| Compound | Symmetry | System | Method | d(Ni–Ge) of the most stretched bond at shear strain γ = 0% [Å] | d(Ni–Ge) of the most stretched bond at shear strain γ = 1.4% [Å] | d(Ni–Ge) of the most stretched bond at shear strain γ = 3.5% [Å] | d(Ni–Ge) of the most stretched bond at shear strain γ = 7% [Å] | d(Ni–Ge) of the most stretched bond at shear strain γ = 10.5% [Å] | d(Ni–Ge) of the most stretched bond at shear strain γ = 14% [Å] |
|---|---|---|---|---|---|---|---|---|---|
| NiGe (nickel germanide) | No. 62 | MnP-type structure, axes b < a < c, in shear on (010) along [100], other stresses relaxed | r2SCAN meta-GGA | 2.444 | 2.461 | 2.489 | 2.541 | 2.600 | 2.669 |